Simulation summary

With r2SCAN-L, we obtain for VH (space group Cccm, orthorhombic) (same cell size and shape as TaH) a density of states within about 0.2 eV of the Fermi level of 0.463 states/eV per atom and a mean Fermi velocity of 3.176 10⁵ m/s.
Calculations on Y2RuPtZn (space group Imm2, orthorhombic) with DFT (PBEsol) (remark: without LO-TO splitting) yield a highest zone-center phonon frequency of 231 cm-1.
With DFT (PBEsol), we obtain for BaCF (space group C2/m, monoclinic) ((001) biaxial strain, ε_∥ = +2.4%, ε_⊥ = 0) a calculated band gap of 3.3 eV.
Calculations on Mg2BeHgZn2Te6 (space group C2, monoclinic) (shear strain of +6.75% between the [100] and [010] directions) with GLLB-SC yield a calculated smallest direct gap of 1.797 eV.
Calculations on Cs2CaH2F2 (space group I4/mmm, tetragonal) with BEEF-vdW yield a calculated smallest direct gap of 3.674 eV.
Calculations on NaRh3B (space group P6/mmm, hexagonal) with r2SCAN+SOC (remark: doubtful) yield a density of states within about 0.2 eV of the Fermi level of 0.915 states/eV per atom.
Calculations on LaAuNiZn (space group R3m) with DFT-LDA yield a formation energy of -0.5 eV/atom.
With HSE12+SOC, we obtain for Zr3Mo (space group P4/nmm, tetragonal) (remark: doubtful) a density of states within about 0.2 eV of the Fermi level of 0.982 states/eV per atom.